GaCuCl₄ (P4̄2c, #112)
functional: r2SCAN+U+rVV10
calculated least direct gap: 3.27 eV

LuSbPo₃ (Pnma, #62)
functional: HSE06
calculated least direct gap: 0.72 eV

silver orthoborate (R3̄c, #167)
functional: HSE06
calculated least direct gap: 2.27 eV
density: 6.42 g/cm³
energy above competing phases: 9 meV/atom

B₂AsP (I4̄2d, #122)
functional: HSE06
calculated least direct gap: 2.04 eV
density: 4.23 g/cm³
energy above competing phases: 16 meV/atom

Au3TaTe4 (P-43m)
functional: HSE06
calculated least direct gap: 1.95 eV

FeB₂O₄ (I4̄, #82)
functional: HSE06
calculated least direct gap: 3.92 eV
density: 3.97 g/cm³
energy above competing phases: 59 meV/atom

LuAu2ScS4 (Pmc21)
functional: r2SCANh
calculated least direct gap: 2.61 eV
calculated band gap with spin-orbit coupling: 2.51 eV
density: 7.09 g/cm³
energy above competing phases: 54 meV/atom

magnesium ditelluride (Pnnm, #58)
functional: r2SCANh
calculated least direct gap: 1.59 eV
density: 5.09 g/cm³
energy above competing phases: 40 meV/atom

germanium(IV) nitride (R3̄m, #166)
functional: HSE06+D3
calculated least direct gap: 3.93 eV
density: 6.08 g/cm³
measured: Ge3N4 (phase not stated): density = 5.2 g/cm³

Ti₇La₄Pb₄O₂₄ (I4/mmm, #139)
functional: r2SCANh
calculated least direct gap: 2.88 eV
density: 7.15 g/cm³

Hf₄Y₂NaC₂N₅ (R3̄m, #166)
functional: PBEsol
calculated least direct gap: 0.87 eV

Al₂Ga₂BaSe₇ (Pmn2₁, #31)
functional: HSE06
calculated least direct gap: 2.93 eV